compound	space group	case	functional	result
NiHfSi	Pnma	-	PBEsol	cell volume per atom 14.2 Å^3/atom
Zn2BaSb	P4mm	-	PBEsol	computed E_gap 0.00 eV
PbCu2O3	Cmmm	-	MACE-MPA-0 (machine-learned potential)	lowest optical phonon frequency at Γ (imaginary shown as negative) -152.4 1/cm
Cr5Mo3	P4/mmm	-	r2SCAN	ρ_calc 8.731 g/cm³; ⟨d_NN⟩ 2.549 Å; a 2.965 Å; c-axis lattice parameter 11.85 Å; average nearest-neighbor distance at the 8-coordinate Mo site 2.586 Å
CoFeLa2O6	R-3	-	HSE06	heat of formation -2.62 eV per atom
Nb2LuLaO8	Cm	-	rMS-RPBEl	cell volume per atom 13.8 Å^3/atom
ZnCdSeTe	R3m	(10-10) plane strained biaxially by +1.6%	PET-OMAD-S (machine-learned potential)	E_strained − E_unstrained 3.491 meV atom⁻¹; average in-plane normal stress (+ tensile, − compressive) 1.252 GPa
Ca3SiF2	Cmcm	-	PET-MAD-S 1.6 (machine-learned potential)	lowest optical phonon frequency at Γ (imaginary shown as negative) 58.10 1/cm